{"compound": "Nb", "system": "diffusion of Nb-site Au via Nb vacancies, path: the lowest for long-range travel", "method": "DFT (PBEsol)", "remark": "this method makes the host too soft in shear; an unconfirmed saddle; this method missed its lab check", "migration energy E_m at ΔV/V_0 = -1.5% (hydrostatic) [eV]": 1.015, "migration energy E_m at ΔV/V_0 = +1.5% (hydrostatic) [eV]": 0.988, "lowest migration barrier over all orientations under -2% biaxial strain in the (110) plane [eV]": 0.905, "lowest migration barrier over all orientations under +2% biaxial strain in the (110) plane [eV]": 0.936, "activation energy for migration in the most favorable orientation, uniaxially stressed along [100] to -1% strain [eV]": 1.004, "activation energy for migration in the most favorable orientation, uniaxially stressed along [100] to +1% strain [eV]": 1.008}